Crystal	Space group	Case	Functional	Remark	Result	measured
Hf3SSe5	#156	-	GLLB-SC	-	orientationally averaged effective hole mass (harmonic average) 0.312 m_e	-
Ta4Nb4CoRu	#65	-	r²SCAN+rVV10	-	V/N 16.7 Å3/atom	-
V4NiZn	#123	-	BEEF-vdW	-	DOS within ~0.2 eV of E_F 1.038 states/eV per atom	-
wurtzite cadmium(II) selenide	#186	uniaxially strained by -1% along [1-100]	BEEF-vdW	-	calculated direct band gap 0.516 eV	unstrained CdSe (α, P63mc): band gap = 1.74 eV (298 K)
V4SiC2S	P-6m2	on the lattice of Ti4SiC2S	r²SCAN	-	ab-plane electron-phonon resistivity at room temperature 60.30 micro-ohm cm; phonon-induced electrical resistivity in the c direction at room temperature 145.0 micro-ohm cm; electron-phonon mass enhancement parameter λ 0.892; conduction-electron mean free path at room temperature 1.705 nm	-
Mg2Sc2Zr	#139	-	SevenNet-l3i5 (machine-learned potential)	doubtful: it relaxed to a cell whose proportions differ from the given one's by over 8%	E_form -0.03 eV atom⁻¹	-
Hf4CO3	#221	-	SevenNet-l3i5 (machine-learned potential)	-	V/N 12.1 Å3/atom	-
Cs2SeN2	#166	-	BEEF-vdW	-	V/N 34.2 Å3/atom	-
MoPdGa	#187	-	HSE06	-	V/N 14.9 Å3/atom	-
AlGa3N3As	Cm	-	GGA-PBEsol	without LO-TO splitting	highest Γ-point phonon frequency 617 cm-1	-
Sr2TeBr2	#166	ε = +2.25% along [0001], all other strain components zero	HSE06+D3	-	calculated VBM–CBM gap 3.71 eV	-
TaNb2Mo5	#139	-	LDA (VWN)	-	DOS within ~0.2 eV of E_F 0.543 states/eV per atom	-
Mo2Cu3Ag3	#38	-	BLYP	-	DOS within ~0.2 eV of E_F 0.887 states/eV per atom	-
ordered ZnSe0.75Te0.25	#8	-	TPSS	-	calculated direct band gap 1.055 eV	-
Al2GaP3	#146	-	rev-vdW-DF2	doubtful: it includes the strain energy of another functional's geometry	E_form -0.57 eV atom⁻¹	-
Cs2AcLaSe2S2	#10	-	PET-MAD-S 1.6 (machine-learned potential)	-	shear sound speed (polycrystalline) 2.055 km/s; elastic Debye temperature θ_D 206.8 K	-